an Al vacancy near the interface of Si3N4 on the polar faces of Al0.25Ga0.75N, 5.8 Å into the Al0.25Ga0.75N from interface 1, the metal face, (0001), of Al0.25Ga0.75N against Si3N4, at a site bonded to 4 N by hybrid DFT (HSE06) (remark: one site in one model; the defect moves or rebonds away from this site; this method missed its lab check) -> isotropic Ga-69 hyperfine coupling of the atom with the most spin (charge state +2) 315.7 MHz
V_O carrying 2 extra H atoms near the SiO₂ interface with the polar faces of GaN, amorphous SiO₂ on GaN(0001̄) (N face), interface no. 2, 1.4 Å from the interface into the SiO₂ by hybrid DFT (HSE06) (remark: one site in one model; the passivant doesn't stay bonded at the defect; the defect moves or rebonds away from this site; this method missed its lab check) -> isotropic Ga-69 hyperfine coupling of the atom with the most spin (charge state +3) 5835.9 MHz
As-site vacancy near the interface of Al₂O₃ atop As-terminated GaAs(001), 3.6 Å into the GaAs from interface 1, the upper As-terminated (001) face of GaAs against Al2O3, at a site bonded to 4 Ga by hybrid DFT (HSE06) (remark: one site in one model; this method missed its lab check) -> isotropic Ga-69 hyperfine coupling of the atom with the most spin (charge state +2) 1111.5 MHz
V_N carrying 2 extra H atoms near the SiO₂ interface with the polar faces of Al₀.₂₅Ga₀.₇₅N, site in Al₀.₂₅Ga₀.₇₅N, distance to interface 1 = 1.3 Å, Al₀.₂₅Ga₀.₇₅N(0001) metal face next to SiO₂ by hybrid DFT (HSE06) (remark: one site in one model; its depth differs with its charge; this method missed its lab check) -> isotropic Ga-69 hyperfine coupling of the atom with the most spin (charge state -2) 4746.1 MHz
O vacancy defect near the interface of an amorphous SiO₂ film with a β-Ga₂O₃(2̄01) substrate, 2.9 Å into β-Ga₂O₃ from interface 1, site bonded to 4 Ga by hybrid DFT (HSE06) (remark: one site in one model; this method missed its lab check) -> isotropic Ga-69 hyperfine coupling of the atom with the most spin (charge state -1) 3456.4 MHz